Within PBE, Si₉H [R3̄m] is found to have a density of 2.07 g/cm³, an energy above competing phases of 8 meV/atom and a cohesive energy of 4.32 eV/atom.